Calculated properties

hybrid DFT (HSE06) gives the (001) monoclinic Ag3TeS3 surface (P21/m) (d_slab = 8.1 Å) a calculated energy gap of 0.00 eV.
TM predicts that a sheet of Sn3PtS8 (R-3m) (2 layers) has a calculated energy gap of 1.49 eV.
HSEsol gives the (100) monoclinic ordered InP0.5Sb0.5 surface (C2) (d_slab = 10.9 Å) (remark: doubtful: the k-mesh, or the interpolation on it, may be too coarse) a calculated energy gap of 1.29 eV.
DFT (r2SCAN) predicts that the (001) tetragonal Ti4In2C surface (I41/amd) (d_slab = 19.1 Å) has a calculated energy gap of 0.00 eV.
SCAN+rVV10 gives orthorhombic ordered In0.5Ga0.5Se0.5S0.5 (Ima2) (remark: doubtful: the gap is so narrow that the bands may be crossed or inverted) a calculated energy gap of 0.07 eV.
HSEsol predicts that a (110) film of TiNiCuAl (about 8 Å thick, with Pt for the outermost Al) has a calculated energy gap of 0.00 eV.
r²SCAN+SOC predicts that monoclinic Ti2W (P21/m) has a calculated energy gap of 0.00 eV.
DFT (PBEsol) predicts that orthorhombic Al2Ga3Sb3Se3 (Pmm2) (remark: doubtful: the gap is so narrow that the bands may be crossed or inverted) has a calculated energy gap of 0.11 eV.
hybrid DFT (HSE06) predicts that the (11-20) trigonal LaZrNi2Ge2 surface (P-3m1) (d_slab = 4.2 Å) has a calculated energy gap of 0.00 eV.
hybrid DFT (HSE06) gives the (110) tetragonal RuPtNi2Al2 surface (P4mm) (d_slab = 9.9 Å) a calculated energy gap of 0.00 eV.
HISS gives the (110) cubic TaCoNiAl surface (F-43m) (d_slab = 4.2 Å) a calculated energy gap of 0.00 eV.
HISS gives the (101) tetragonal MgSc3Au2 surface (P4/mmm) (d_slab = 13.0 Å) a calculated energy gap of 0.00 eV.
hybrid DFT (HSE06) gives a thin (001)-oriented layer of BiF2Cl (thickness ≈ 14 Å, indices referred to the ordered cell, Br substituted for the outermost F) a calculated energy gap of 3.97 eV.
hybrid DFT (HSE06) gives the (11-20) rhombohedral KScSe2 surface (R3m) (d_slab = 13.8 Å) a calculated energy gap of 2.43 eV.
hybrid DFT (HSE06) gives rhombohedral CsOsF6 (R-3m) a calculated energy gap of 3.61 eV.
hybrid DFT (HSE06) gives the (010) orthorhombic BaHfSe3 surface (Cmcm) (d_slab = 10.7 Å) a calculated energy gap of 1.11 eV.
DFT (PBEsol) predicts that tetragonal Sc8Fe3RuPd4 (I4/mmm) has a calculated energy gap of 0.00 eV.
HSE12s gives rhombohedral TaIr3 (R-3m) a calculated energy gap of 0.00 eV.
hybrid DFT (HSE06) gives the (100) tetragonal Ni7Ge2Si surface (I4/mmm) (d_slab = 7.2 Å) a calculated energy gap of 0.00 eV.
hybrid DFT (HSE06) predicts that tetragonal PdNi2Si2 (P4/mbm) has a calculated energy gap of 0.00 eV.
DFT (r2SCAN) gives tetragonal IrCo5Ni (I4mm) a calculated energy gap of 0.00 eV.
PBEsol+DMFT predicts that a (100) film of YMnSiN (about 7 Å thick (on the ordered crystal's own axes), with Co for the outermost Mn) has a calculated energy gap of 0.00 eV.
hybrid DFT (HSE06) predicts that a thin (100)-oriented layer of Ca2Pd2Cu (thickness ≈ 7 Å, indices referred to the ordered cell, Mg substituted for the outermost Ca) has a calculated energy gap of 0.00 eV.
AM05 gives Ba2AuCu (Amm2) a calculated energy gap of 0.00 eV.